According to RPBE//r²SCAN+rVV10, the reaction NH3 → NH2* + H* on clean (0001) surface of ruthenium (1.01 nm² cell) (remark: not checked against measurements) has an E(adsorbed products) − E(separated reactants) of -0.62 eV. According to rev-vdW-DF2, the dissociation of adsorbed CH2CH into adsorbed C2H2 and H on Mo(110) (remark: not checked against measurements) has a ΔE_rxn (species adsorbed separately) of -1.13 eV.